## SrCaAuSb in F-43m, no. 216
r²SCAN+rVV10 and r²SCAN results
elastic constant (C11): 98.2 GPa
elastic constant (C12): 21.1 GPa
elastic constant (C44): 18.1 GPa

## SiSe2 in I-42d
r²SCAN+rVV10 and r²SCAN results
elastic constant (C11): 53.0 GPa
elastic constant (C12): -0.5 GPa
elastic constant (C13): 27.8 GPa
elastic constant (C33): 46.5 GPa
elastic constant (C44): 33.4 GPa
elastic constant (C66): 14.1 GPa

## AuGeAs in C2, no. 5
DFT-r2SCAN results
elastic constant (C46): -11.7 GPa

## Be2TeSe in P-4m2
DFT-r2SCAN results
elastic constant (C11): 140 GPa
elastic constant (C12): 19.5 GPa
elastic constant (C13): 44.0 GPa
elastic constant (C33): 115 GPa
elastic constant (C44): 59.4 GPa
elastic constant (C66): 35.8 GPa